Simulation summary

gas-phase dissociation BMe2(NH3) → BMe(NH3) + CH3
functional: PBE0-D3(BJ)//ωB97X-D3(BJ)
remark: not checked against measurements
bond dissociation energy at 0 K: 3.86 eV

gas-phase dissociation InCl2(dmae) → InCl2 + dmae, dmae: 2-dimethylaminoethoxo
functional: ωB97M-V//ωB97X-D3(BJ)
remark: not checked against measurements
bond dissociation energy at 0 K: 4.02 eV

dissociation of SiH2I into SiHI and H in the gas phase
functional: B2GP-PLYP-D3(BJ)//ωB97X-D3(BJ)
remark: not checked against measurements
bond dissociation energy at 0 K: 2.50 eV

gas-phase dissociation Ca(allyl)2 → Ca(allyl) + allyl
functional: PBE0-D3(BJ)//ωB97X-D3(BJ)
remark: not checked against measurements
bond dissociation energy at 0 K: 2.44 eV